Calculated properties

| crystal | space group | case | functional | remark | result |
|---|---|---|---|---|---|
| product complex of the gas-phase ligand exchange Ir(acac)3 + BH3 → IrH(acac)2 + BH2OC(CH3)(CHC(CH3)(O)) | - | singlet; acac: acetylacetonate | ωB97X-D3(BJ) | - | distance between the B and O atoms that become bonded in the reaction 1.53 Å; bond order (Mayer) of the B–O bond formed on going from reactants to products 1.57 |
| monoclinic HfO2 | P21/c | C on O's site next to Y on Hf's site, charge +3, on the O site with 3 Hf at 2.04 to 2.14 Å, atom: Y with 6 O at 2.15 to 2.35 Å and 1 C at 2.70 Å, part of the defect | HSE06 ΔSCF on r2SCAN geometries | such values missed their lab check, which had only other elements | Y 3d binding energy minus that of yttrium substituting for hafnium in charge state -1 1.49 eV |
| ligand-exchange pathway from RhHF$_5$ + BH$_3$ to RhH$_2$F$_4$ + BH$_2$F in the gas phase | - | - | r2SCAN-D4//ωB97X-D3(BJ) | not checked against measurements; a species has a lower, rearranged form; a species is a high-lying quartet, not what would really form | enthalpy change from reactants to products at 298 K -149.4 kJ/mol |
| the reaction Rh(CH2CHCHCH2)(Cp)* → Rh(cyclo[CCHCHCHCH])(CH2CHCHCH2)* + H* on Rh(100) | - | - | RPBE//rev-vdW-DF2 | this method puts whole depositions too far uphill; an adsorbate's ring lies on the surface, and has nearly left its metal | surface reaction energy ΔE, each adsorbate in its own cell -0.80 eV |
| wz-AlN:Mg,W with 6.25% Mg and 2.08% W as percentages of all cation sites | - | 0 GPa, one Al$_{44}$Mg$_3$WN$_{48}$ quasirandom supercell, spatially uniform +P to −P switching through P6_3/mmc | HSE06 on r2SCAN+rVV10 geometries | - | calculated VBM–CBM gap (at the transition state) 2.0 eV |
| the reaction H2* → 2 H* on Ru(0001) precovered with 11.8 F per nm² | - | 1.02 nm² cell | r2SCAN+rVV10//rev-vdW-DF2 | the same calculation in rev-vdW-DF2 missed its lab check on clean surfaces' barriers | activation energy (E$_a$) relative to the adsorbed reactant state 0.35 eV; reverse activation energy relative to the separately adsorbed products 0.22 eV; TS energy vs. gas-phase reactant 0.30 eV |
| atomic Br adsorbed on Si-terminated Mo3Si(110) precovered with 17.7 Si per nm² | - | 1.35 nm² cell | r2SCAN+rVV10//rev-vdW-DF2 | the same calculation in rev-vdW-DF2 missed its lab check on clean surfaces; the search may have missed a lower arrangement of the layer | ΔE$_{ads}$ (negative for stable adsorption) -3.13 eV; ΔΔE_ads vs. clean surface (positive = weaker binding) -0.16 eV |
| clean β-Si$_3$N$_4$(0001) slab | - | intact adsorbed AlEt3, at a coverage of 0.67/nm² | r2SCAN on r2SCAN+rVV10 geometries | the surface is metastable, as it has a lower form; at best metastable, as a reacted form is lower | vacuum level (VL) shift due to the adsorbate, referenced to the adsorbate-free surface -1.10 eV |
| Ru substituting for Al at the Σ5 (210)[001] symmetric tilt grain boundary in CsCl-type RuAl | - | 0.84 solute atoms per nm² | DFT (r2SCAN) | - | closest Ru-Ru approach 2.57 Å; smallest distance between an ruthenium atom and any aluminum atom 2.77 Å; solute-induced expansion normal to the boundary (relative to the clean boundary) 0.01 Å |
| HI adsorbed on Mo(110) precovered with 1.1 PhMe per nm² | - | slab cell with a surface area of 1.75 nm² | RPBE//rev-vdW-DF2 | the same calculation in rev-vdW-DF2 missed its lab check on clean surfaces | ΔE$_{ads}$ (negative for stable adsorption) -0.21 eV |
| reaction TaH(NH3)Cp2* → Ta(NH3)Cp2* + H* on N-terminated ε-TaN(10-11) | - | - | rev-vdW-DF2 | the barrier may be far too high, as the path may not begin at the reactant's lowest pose | Ta–H distance in the transition state, breaking bond 2.08 Å; modulus of the imaginary harmonic frequency of the transition structure on a rigid slab 81 1/cm; q$_{Bader}$(ads) at the TS -0.74 e; ZPE difference between transition state and initial state -0.08 eV |
| hydroxylated α-Al$_2$O$_3$(0001) with 5.1 terminal and 5.1 bridging OH per nm² | - | reaction O-H* + SiH2Cl2 → O-SiH2Cl* + HCl (first ligand exchange), A$_{cell}$ = 1.37 nm² | rev-vdW-DF2//r2SCAN+rVV10 | r2SCAN+rVV10 missed its lab check on barriers; the saddle covers only part of the step | energy barrier from the path's initial state 0.21 eV; ΔE‡ relative to separated reactants -0.20 eV; activation energy of the back reaction from an intermediate 0.44 eV; overall activation energy (maximum energy increase from any state to any later state, including desorption) 0.21 eV |
| gaseous Ga(OEt) | - | name: ethoxogallium | binary-encounter-Bethe (BEB) theory on G0W0 levels//ωB97X-D3(BJ) | not checked against measurements | peak position of the electron-impact ionization cross section 78 eV |
| uncovered (110) face of tantalum | - | surface Ta atom (bonded to 10 Ta, and to O of the adsorbate; 0.1 Å above the adsorbate-free surface's top heavy atom; one of 2 alike) beside reacted OH (split into O (on Ta) and H (on Ta)), at a coverage of 0.81/nm² | RPBE ΔSCF on r2SCAN+rVV10 geometries | other products may be lower | E$_B$(Ta 4f7/2) (E$_F$ = 0, calibrated to one experimental line) 22.23 eV; binding energy offset of the tantalum 4f7/2 photoemission peak from the substrate's own peak 0.67 eV |
| a Wulff-shaped particle of α (corundum, R-3c) Ga2O3 | - | bare, from bulk and surface energies alone | LDA on r2SCAN+rVV10 geometries | the same calculation in r2SCAN+rVV10 missed its lab check; probably wrong, as the bulk phases come out in the wrong order | equivalent sphere diameter above which it is more stable than the β (C2/m) phase (at that phase's density) 32 nm |
| SiO$_2$/GaN (polar faces) | - | Ga atom (bonded to 3 N at 2.01 to 2.04 Å and 1 Si at 2.48 Å; 1.8 Å from the defect's centre; 0.5 Å into the GaN from the interface at the Ga face (0001) of GaN) at an O vacancy (charge 0; 0.7 Å into the amorphous SiO2 from the interface at the Ga face (0001) of GaN) in a stack | HSE06 ΔSCF | atoms' shifts narrowly missed their lab check; one small model of the interface | ΔE$_B$(Ga 2p) relative to the same atom in the defect-free system -0.88 eV |
| CoSi$_2$ (cobalt disilicide) | Fm$\bar{3}$m, #225 | cubic fluorite, shear plane (110), shear direction [001], all other σ$_{ij}$ = 0 | DFT (r2SCAN) | - | minimum eigenvalue of the acoustic tensor at 10.5% shear strain 17.4 GPa |
| Nb in place of one Si atom 0.5 Å below the Si/Ti-terminated C54-TiSi2(131) surface | - | axes a < b < c | rev-vdW-DF2 | this method missed its lab check on pure metals | reaction energy ΔE for host + Nb(s) → Nb-substituted host + Si(s) 0.37 eV; segregation energy ΔE$_{seg}$ referenced to a like site 4.6 Å beneath the surface (negative values favour this site) -1.07 eV |
| a-InGaZnO (In:Ga:Zn = 5:1:6) | - | In atom (with a share of the trapped electrons; neighbours O at 2.10, 2.14 and 2.30 Å; nearest metal Zn at 2.93 Å; 1.77 Å from the defect) at an O vacancy (charge 0; the missing O was bonded to 1 In and 3 Zn; nearest metals In at 1.8 Å, Zn at 1.9 Å, Zn at 2.1 Å, Zn at 2.7 Å and Zn at 3.7 Å) | HSE06 ΔSCF on r2SCAN geometries | not checked against measurements; a learned potential made the glass | ΔBE(In 3d) relative to the In mean in the defect-free film -0.06 eV |
| zinc-blende GeSi | - | substitutional Ru impurity at the Si site (RuSi), ordered structure, neutral charge state | r2SCAN + T-matrix | not checked against measurements; the real, disordered material conducts heat much less well | lowest phonon resonance frequency (sharp or broad resonance) in the scattering phase shifts 2.4 THz |
| wurtzite zinc monoxide | P6$_3$mc, #186 | substitutional Pb impurity at the Zn site (PbZn), energetically preferred configuration in each charge state | hybrid DFT (HSE06) | not checked against measurements | ΔE$_{form}$ at ε$_{vol}$ = -1.5% (hydrostatic), q = +1, E$_F$ at VBM 191 meV; ΔE$_{form}$ at ε$_{vol}$ = +1.5% (hydrostatic), q = +1, E$_F$ at VBM -184 meV; ΔE$_{form}$ (-2% biaxial strain, (001) plane, q = +1, E$_F$ at VBM) 280 meV; ΔE$_{form}$ (+2% biaxial strain, (001) plane, q = +1, E$_F$ at VBM) -308 meV; ΔE$_f$ (q = +1, E$_F$ = E$_{VBM}$) at -1% strain under uniaxial stress along [100] 57 meV; ΔE$_f$ (q = +1, E$_F$ = E$_{VBM}$) at +1% strain under uniaxial stress along [100] -27 meV |
| CuAu-I ordered InGaAs$_2$ | - | substitutional Hg impurity at the Ga site (HgGa), In and Ga in alternate (001) planes (the real alloy is mostly random), charge -1, atom: In with 4 As at 2.59 to 2.64 Å, 4.2 Å from the defect | PBEsol ΔSCF on r2SCAN geometries | such values missed their lab check, which had only other elements; one k-point can split like atoms by about 0.3 eV | ΔBE(In 3d) vs. defect-free bulk -0.25 eV |
| reaction MoCp2* + H* → Mo(Cp)* + CpH* on Si-terminated Mo5Si3(110) | - | - | harmonic transition-state theory on r2SCAN+rVV10//rev-vdW-DF2 | the same calculation in rev-vdW-DF2 missed its lab check on barriers; the saddle is only one stage's, and another may be higher; the barrier may be far too high, as the path may not begin at the reactant's lowest pose; DFT didn't follow the whole path; the saddle is mainly another motion than the bond's breaking | log10 of the forward rate constant in s⁻¹ at 200 °C, per site at unit coverages -11.7; log10 of the forward rate constant in s⁻¹ at 300 °C, per site at unit coverages -7.5; log10 of the forward rate constant in s⁻¹ at 400 °C, per site at unit coverages -4.5; log10 of the reverse rate coefficient in s⁻¹ per surface site at 300 °C, for unit coverages of the reacting species -14.1 |
| porous organosilicate glass (SiCOH) with two methyl groups to three Si (modelled as Si27C18O45H54) | - | reaction Si-CH3 + H2S → Si-SH + CH4 of one molecule with one Si-CH3 bond, at one 1.84 Å bond picked as typical, with the attacked Si bonded to 3 O and 1 C, and the leaving C to 3 H and 1 Si at angles of 110°, 111° and 111° to the bond, in the product | r2SCAN+rVV10 | the glass is a bond-switching model | Bader charge on the attacked Si atom 3.13 e; net Bader charge on the reacting molecule's S -0.66 e |
| HfZrO$_4$ (hafnium zirconate) | P$\bar{1}$, #2 | F in an interstitial position (F$_{i}$), ordered alloy | G0W0@r2SCAN + r2SCAN relaxation energies | a lower state may be missing; a charge may not be stable; the host's gap may be too narrow; the carriers probably lie mostly on the host's atoms; the guest may have taken a host atom's site; not converged with the cell's size; not checked against measurements | trap level E$_t$ − E$_v$ (3+/2+) 0.76 eV |
| the reactant complex of the gas-phase oxidative addition RuCl2(CO)2 + CH3CH2I → Ru(C2H5)Cl2I(CO)2 | - | singlet | ωB97M-V//ωB97X-D3(BJ) | not checked against measurements | enthalpy relative to the separated reactants at 298 K -97.8 kJ/mol |
| initially bare hexagonal La2O3(0001), after adsorbing 5.8 HBr per nm² | - | 1.20 nm² cell | r2SCAN+rVV10 | a rebuilt layer, which a real surface needn't reach; from a provisional projection | avg. ICOHP (La–O back bonds, intact), before modification, surface La binding 2 added Br -3.37 eV; mean ICOHP of remaining lanthanum–oxygen back bonds after the modification at surface La attached to 2 added Br -2.94 eV |
| surface reaction HCHO_ads → HCO_ads + H_ads on Ir(111) with 7.8 × 10¹⁴ cm⁻² of preadsorbed Cl | - | slab cell with a surface area of 1.03 nm² | rev-vdW-DF2 | this method missed its lab check on clean surfaces' barriers; the layer rearranges into a higher form than its reference, and a lower one may exist; the search may have missed a lower arrangement of the layer; any barrier to entering the layer is left out | TS energy vs. gas-phase reactant -0.01 eV |
| 4H-SiC | P63mc | Si on C's site next to vanadium (V, which isn't a vacancy) on Si's site, 4H polytype, charge +2, spin 1/2, on the hexagonal site of C and the hexagonal site of Si, about Cs symmetry, nucleus: C with 4 Si at 1.86 to 1.89 Å, 4.03 Å from the atom with the most spin | r2SCAN on HSE06 geometries | in a test radical the isotropic part was over 25% off the all-electron value | carbon-13 contact hyperfine coupling 6.22 MHz; dipolar ¹³C hyperfine coupling constant T (A∥ = a$_{iso}$ + 2T) 0.98 MHz |
| shorted MIM capacitor with a wurtzite Al$_{0.67}$Sc$_{0.33}$N(0001) dielectric and Mo(110) electrodes | - | 8 cation planes thick, ordered alloy with zigzag chains of the rarer cation, bcc Mo strained to fit the film, abrupt single-domain model, with 1/3 N removed for each outermost cation at its top interface, polarized away from the top interface, at the interface that the polarization points away from | r2SCAN+rVV10 | not checked against measurements | number of contacts from film Sc to electrode Mo, normalized by interface area 18.1 per nm²; minimum distance between Sc in the film and Mo in the electrode 2.62 Å; average length of interfacial contacts between Sc atoms of the film and Mo atoms of the electrode 3.29 Å |
| InAlP$_2$ (P-4m2) containing 1.4×10²¹ Si atoms/cm³ in place of 12.5% of the In atoms | - | ordered alloy, neutral dopants in a periodic supercell, undoped r2SCAN lattice parameters, without SOC | DFT (r2SCAN) | not checked against measurements | Fermi energy referenced to the CBM (RBA, dopant-free host, same electron density) 0.377 eV; Fermi-level density of states N(E$_F$) for the same number of electrons in rigid host bands 7.2e+21 per eV per cm³ |
| surface reaction SiCl$_4$* → SiCl$_3$* + Cl* over IrSi(011), Si-terminated, axes b < a < c, with a preadsorbed F density of 5.1 per nm² | - | slab cell with a surface area of 1.57 nm² | optB88-vdW//rev-vdW-DF2 | the same calculation in rev-vdW-DF2 missed its lab check on clean surfaces' barriers; the barrier may be too high, as the path starts above the reactants' lowest state; the surface itself rearranges; the layer rearranges into a higher form than its reference, and a lower one may exist | activation energy (E$_a$) relative to the adsorbed reactant state 1.95 eV; TS energy vs. gas-phase reactant 1.32 eV; change in transition-state energy from the clean surface, with both energies relative to the gas 0.98 eV |